harmonic transition-state theory on rev-vdW-DF2 predicts that the reaction Mo(PhEt)2* → Mo(PhEt)* + PhEt* on Mo(110) precovered with 1.1 PhEt per nm² (1.75 nm² cell, PhEt: ethylbenzene) (remark: this method missed its lab check on clean surfaces' barriers; any barrier to entering the layer is left out; only an estimate, as no saddle converged; may be too fast, as any rise to the separated fragments isn't counted) has a log10 of the reactive sticking coefficient at 300 °C, neglecting site blocking by the layer of 0.0. harmonic transition-state theory on rev-vdW-DF2 predicts that the reaction Rh(Me-amd)(CO)2* → Rh(CH3NC(CH3)NCH2)(CO)2* + H* on Rh(111) precovered with 6.4 CH3 per nm² (1.57 nm² cell, Me-amd: N,N'-dimethylacetamidinate) (remark: this method missed its lab check on clean surfaces' barriers; any barrier to entering the layer is left out; may be too fast, as any rise to the separated fragments isn't counted) has a log10 of the reactive sticking coefficient at 300 °C, neglecting site blocking by the layer of 0.0.